{"compound": "K₂Cu₂UTe₄", "space_group": "C2/m, No. 12", "method": "r2SCAN+rVV10", "enthalpy of formation [eV per atom]": -0.9}
{"compound": "LiNiCo₂F₈", "space_group": "Cmmm, No. 65", "method": "r2SCAN+U", "enthalpy of formation [eV per atom]": -2.4}
{"compound": "SrIn₄Ga₂", "space_group": "Cmmm, No. 65", "method": "DFT-r2SCAN", "enthalpy of formation [eV per atom]": -0.2}
{"compound": "Y₉Mg₄Ru", "space_group": "P6₃/mmc, No. 194", "method": "DFT-r2SCAN", "enthalpy of formation [eV per atom]": -0.2}
{"compound": "Sc₅GaAl₂", "space_group": "I4/mcm, No. 140", "method": "DFT-r2SCAN", "enthalpy of formation [eV per atom]": -0.4}
{"compound": "Mg₂CrO₂(BO₃)", "space_group": "Pbam, No. 55", "method": "r2SCAN+U", "enthalpy of formation [eV per atom]": -2.8}
{"compound": "LaMg3Rh8", "space_group": "R3m", "method": "DFT-r2SCAN", "enthalpy of formation [eV per atom]": -0.4}
{"compound": "RbLiLa₂O₄", "space_group": "Cmcm, No. 63", "method": "DFT-r2SCAN", "enthalpy of formation [eV per atom]": -2.9}
{"compound": "Ag₃HfTe₄", "space_group": "P4̄3m, No. 215", "method": "r2SCAN+rVV10", "enthalpy of formation [eV per atom]": -0.3}
{"compound": "Pd₁₅Sn₄Bi", "space_group": "P4/mmm, No. 123", "method": "DFT-r2SCAN", "enthalpy of formation [eV per atom]": -0.4}
{"compound": "Sc₆Cu₁₆Al₇", "space_group": "Fm3̄m, No. 225", "method": "DFT-r2SCAN", "enthalpy of formation [eV per atom]": -0.4}
{"compound": "Ag₅Ga₂Sn₂", "space_group": "P1̄, No. 2", "method": "DFT-r2SCAN", "enthalpy of formation [eV per atom]": 0.1}
{"compound": "CaMg₂In", "space_group": "F4̄3m, No. 216", "method": "DFT-r2SCAN", "enthalpy of formation [eV per atom]": -0.3}
{"compound": "BaCoRhO₆", "space_group": "P1, No. 1", "method": "r2SCAN+U", "enthalpy of formation [eV per atom]": -1.3}
{"compound": "Fe4Al2C", "space_group": "I41/amd", "method": "DFT-r2SCAN", "enthalpy of formation [eV per atom]": -0.1}
{"compound": "Ni₁₄GeSb", "space_group": "P4/mmm, No. 123", "method": "DFT-r2SCAN", "enthalpy of formation [eV per atom]": 0.0}
{"compound": "BaPtP₂O₇", "space_group": "Pnma, No. 62", "method": "DFT-r2SCAN", "enthalpy of formation [eV per atom]": -2.3}
{"compound": "KAgCuBr₅", "space_group": "C2/c, No. 15", "method": "r2SCAN+rVV10", "enthalpy of formation [eV per atom]": -0.7}
{"compound": "Mn₅Ge₂", "space_group": "Ibam, No. 72", "method": "DFT-r2SCAN", "enthalpy of formation [eV per atom]": -0.2}
{"compound": "BaHg2ZnF8", "space_group": "P2/m", "method": "DFT-r2SCAN", "enthalpy of formation [eV per atom]": -2.4}
{"compound": "FeAs₂O₇", "space_group": "C2, No. 5", "method": "r2SCAN+U", "enthalpy of formation [eV per atom]": -1.3}
{"compound": "TiW3N4", "space_group": "Pm-3m", "method": "DFT-r2SCAN", "enthalpy of formation [eV per atom]": -0.3}
{"compound": "RbK₂HfI₈", "space_group": "P2/m, No. 10", "method": "r2SCAN+rVV10", "enthalpy of formation [eV per atom]": -1.2}
{"compound": "Hg₃SbI₃", "space_group": "Pm, No. 6", "method": "r2SCAN+rVV10", "enthalpy of formation [eV per atom]": -0.2}
{"compound": "RbGaAl2I8", "space_group": "P-3", "method": "r2SCAN+rVV10", "enthalpy of formation [eV per atom]": -0.9}
{"compound": "C₁₈H₁₄ClNO₄", "space_group": "P1̄, No. 2", "method": "r2SCAN+rVV10", "enthalpy of formation [eV per atom]": -0.2}
{"compound": "CaZn(SO₄)₂", "space_group": "P3̄, No. 147", "method": "DFT-r2SCAN", "enthalpy of formation [eV per atom]": -1.9}
{"compound": "HgOs₂F₁₁", "space_group": "C2/m, No. 12", "method": "DFT-r2SCAN", "enthalpy of formation [eV per atom]": -1.8}
{"compound": "CaPbZn2F8", "space_group": "I-4", "method": "DFT-r2SCAN", "enthalpy of formation [eV per atom]": -3.0}
{"compound": "Sc4ZnSnO", "space_group": "Cmcm", "method": "DFT-r2SCAN", "enthalpy of formation [eV per atom]": -1.2}
{"compound": "(NH₄)₂NbOF₅", "space_group": "C2/c, No. 15", "method": "r2SCAN+rVV10", "enthalpy of formation [eV per atom]": -1.7}
{"compound": "Cu₂AgAu₃", "space_group": "P4/mmm, No. 123", "method": "DFT-r2SCAN", "enthalpy of formation [eV per atom]": -0.1}